{"formula": "Hf5Ga3", "sg": "P63/mcm", "case": "interstitial He", "xc": "r2SCAN", "change of the cell's net moment with one He atom added [μB]": 0.00}